First-principles data

ZnTe [F-43m], perfect screw dislocation, Burgers vector 1/2⟨110⟩, line along ⟨110⟩, core structure: shuffle set, in the middle of a six-membered ring, dipole array with cores 21 Å apart by r2SCAN (remark: this method missed its lab check) => relative core energy ΔE$_{core}$ (vs the r2SCAN ground-state core) 0.010 eV/Å
gas-phase dissociation MgCl(OSiMe3)⁺ → Mg(OSiMe3)⁺ (rearranged) + Cl by ωB97M-V//ωB97X-D3(BJ) (remark: not checked against measurements) => energy change on dissociation at 0 K 2.84 eV
bare, unpassivated (0001) surface of the α polymorph of Al$_{2}$O$_{3}$, surface Al atom (bonded to 3 O, and to C of the adsorbate; 0.5 Å above the adsorbate-free surface's top heavy atom) beside reacted AlMe2(OiPr) (split into C4H10AlO (on Al and O) and CH3 (on Al)), at a coverage of 0.73/nm² by r2SCAN on r2SCAN+rVV10 geometries (remark: other products may be lower) => initial-state Bader charge of Al (no core hole) 2.44 e, final-state partial charge on Al from Bader analysis, including the charge of the core hole 2.81 e
gas-phase EI fragmentation pathway ZnCl$_{2}$(AsH$_{3}$) + e⁻ → [ZnCl$_{2}$]⁺ + AsH$_{3}$ + 2e⁻ by ωB97M-V//ωB97X-D3(BJ) (remark: not checked against measurements) => thermodynamic threshold energy at 0 K 12.01 eV
β-Ga$_{2}$O$_{3}$ (001) twin boundary by r2SCAN => r$_{max}$ of interstitial sites (site centre to nearest nucleus) 2.98 angstrom
wurtzite GaN [P6$_{3}$mc], substitutional iron on the gallium site, charge 0, spin 5/2, about C3v symmetry, nucleus: Ga with 4 N at 1.94 to 1.95 Å, 3.18 Å from the atom with the most spin, mean of 3 alike by DD-PBE0 on HSE06 geometries (remark: the isotropic part lacks core polarization) => ⁶⁹Ga isotropic hyperfine coupling 6.89 MHz, dipolar hyperfine coupling T(⁶⁹Ga) (A∥ = A$_{iso}$ + 2T) 1.03 MHz
hydroxylated m-ZrO$_{2}$($\bar{1}$11), bridging OH coverage 4.5 nm⁻², reaction O-H* + Hf(NMe2)4 → O-Hf(NMe2)3* + HNMe2 (Hf(NMe2)4 = tetrakis(dimethylamido)hafnium) at a full inhibitor layer of trimethoxy(propyl)silane (bound by Si(nPr)(OMe)3 + H* → SiC5H13O2* + CH4O; 2.3 per nm²), less one molecule per cell,, in-plane cell area 1.33 nm² by HSE06-D3(BJ)//r2SCAN+rVV10 (remark: not checked against measurements) => transition-state level, with the zero of energy at the separated reactants -2.19 eV, E$_{a}$ from the adsorbed state 0.25 eV, change in transition-state energy on inhibition, inhibited minus uninhibited, most favourable site on each surface 0.51 eV, adsorbed-product state energy with respect to the isolated reactants -3.00 eV, reaction energy from the separated reactants to the separated products -3.17 eV
amorphous In-Ga-Zn oxide (In:Ga:Zn = 1:4:1), Ga atom (bonded to 4 O and 1 H; to 5 O without the defect; 1.90 Å from the defect) at an O vacancy holding one H (charge -1; as H on metal; the missing O was bonded to 3 Ga; nearest metals Ga at 1.8 Å, Ga at 2.0 Å, Ga at 2.3 Å, In at 2.8 Å and Ga at 2.9 Å) by r2SCAN (remark: such values missed their lab check; a learned potential made the glass; metals trap two of the electrons, and in HSE06 such forms are almost never as stable as charge +1; includes a lasting rearrangement of the glass) => C_Q (e²qQ/h) of ⁷¹Ga -21.8 MHz, electric-field-gradient (EFG) asymmetry η 0.36